First-principles data

Calculations on VWS₂Te₂ in P-6m2, hexagonal with r2SCAN+rVV10 yield an E_f of -0.6 eV atom⁻¹.
With r2SCAN+rVV10, we obtain for the (010) surface of Ta2O5 in Pmmn (19.5 Å film) a CBM depth below vacuum of 4.4 eV. In the lab, Ta2O5 (phase not stated) shows an electron affinity of 3.3 eV.
Calculations on Sn incorporated on the As sublattice (SnAs) (site 3 of 6) in AlIn₅As₆ in Cm, monoclinic (dopant: Sn, 8.33%) with DFT-PBE yield a length of lattice vector a of 22.66 Å, a unit-cell edge length b of 4.369 Å, a lattice constant c of 7.485 Å, an avg. dopant–NN distance (4 neighbors) of 2.765 Å and a relative change in volume per atom of 2.261 %.
With DFT-r2SCAN, we obtain for W incorporated on the Mo sublattice (WMo) in MoNa₂O₄ in I4₁/amd, tetragonal (1 in every 4 substituted) (remark: doubtful) an avg. dopant–NN distance (4 neighbors) of 1.794 Å.